Simulation summary

KCr20S32 [P2/m]
functional: r²SCAN
B0: 53 GPa

cherepanovite (RhAs)
functional: LDA
net spin moment: 0.00 μB/atom

Sn6PtAc2 [Cmmm], elements: metals
functional: r²SCAN
remark: another defect is cheaper
E_form of the lowest-energy stoichiometric antisite pair: 1.70 eV

(21-31)-oriented Zn3Ni2Hf surface [P6/mmm], ISPIN = 1
functional: r²SCAN
E_surf: 1.82 J/m²

chalcopyrite MgSiAs2 [I-42d]
functional: r²SCAN
atomic volume: 23.4 Å³ per atom

MnFeB [Fmmm], (131) surface
functional: RPBE
DFT-RPBE adsorption energy Ead of molecularly adsorbed N2: -0.80 eV

AlSc2Rb3F12 [P-1]
functional: r²SCAN
theoretical density: 3.55 g/cm³
energy above the convex hull of competing phases: 14 meV/atom
cohesive energy: 5.15 eV atom⁻¹

LiKSi10O21 [P2/c]
functional: r²SCAN
calculated bandgap energy: 5.39 eV

Sr10O26P6 [P-3]
functional: r²SCAN
B0: 83 GPa

Be2Co3U [P6/mmm]
functional: r²SCAN
net spin moment: 0.01 μB/atom

Al2GaSe3 [P-3]
functional: r²SCAN+D4
atomic volume: 25.1 Å³ per atom

Hg3O2Cl2 [P2_1/c]
functional: r²SCAN+rVV10
shear modulus: 10 GPa
Young's modulus: 26 GPa

Pt2Mg [Fd-3m]
functional: r²SCAN
theoretical density: 13.33 g/cm³
energy above the convex hull of competing phases: 142 meV/atom
cohesive energy: 4.94 eV atom⁻¹
DOS(EF): 0.65 per eV per atom

Ga3AsSe3 [Pmm2]
functional: HSE
calculated bandgap energy: 1.47 eV
measured: Ga2.25As0.75Se2.25 (alloy, sphalerite, F-43m): band gap = 1.7 eV (conductivity and Hall vs temperature)

Sn10RhMg6BiO30 [Cm]
functional: HSE
calculated band gap including spin-orbit coupling: 1.79 eV
theoretical density: 5.69 g/cm³
energy above the convex hull of competing phases: 67 meV/atom

AlB11C3N10 [Aem2]
functional: r²SCAN
atomic volume: 11.1 Å³ per atom

Ba2SrLa2Al2O9 [I4/mmm]
functional: r²SCAN
atomic volume: 14.3 Å³ per atom

Hg11Te12 [P-42m]
functional: r²SCAN+rVV10
net spin moment: 0.00 μB/atom

Cs2K2Mg3F10 [I4/mmm], wavelength: 589
functional: HSE06 with independent particles, at 589 nm
refractive index n at 589 nm from the HSE06 band structure (below the direct band gap): 1.48
birefringence Δn at 589 nm from the HSE06 band structure (for a photon energy below the direct gap): 0.002

Zn2BaSi2 [I4/mmm]
functional: r²SCAN
theoretical density: 5.27 g/cm³
energy above the convex hull of competing phases: -15 meV/atom
cohesive energy: 3.21 eV atom⁻¹
DOS(EF): 0.16 per eV per atom

Au4Ti4C3 [P-3m1]
functional: r²SCAN
calculated bandgap energy: 0.00 eV

Na8Ta9N18 [C2/m], (100) surface
functional: r²SCAN
E_surf: 0.91 J/m²

(112)-oriented FeAsO4 surface [Cmcm]
functional: r²SCAN+U
E_vac − E_VBM: 7.87 eV

Rh5In4Al [C2/m], (101) surface
functional: r²SCAN+rVV10
E_surf: 1.67 J/m²

FeNiPt2 [P4/mmm]
functional: r²SCAN
B0: 232 GPa

GeS [I4/m]
functional: r²SCAN+rVV10
B0: 28 GPa
measured: GeS (alpha-SnS type, Pnma): bulk modulus = 40.7 GPa

(010)-oriented In4Pt2Th5 surface [Pbam]
functional: r²SCAN
E_surf: 1.17 J/m²

CsAgTe [P4/nmm]
functional: HSE06+D3
atomic volume: 32.6 Å³ per atom

SrMn4P6O24 [R-3]
functional: HSE
ΔEf: -2.15 eV atom⁻¹

GdPb14NaS16 [Fmm2]
functional: r²SCAN+rVV10
theoretical density: 7.21 g/cm³
energy above the convex hull of competing phases: 12 meV/atom
cohesive energy: 3.89 eV atom⁻¹

(0001)-oriented Pd4LaB surface [P6/mmm]
functional: r²SCAN
E_surf: 1.33 J/m²

Mo36Se43 [P3]
functional: r²SCAN
theoretical density: 5.91 g/cm³
energy above the convex hull of competing phases: 70 meV/atom
cohesive energy: 4.48 eV atom⁻¹
DOS(EF): 0.46 per eV per atom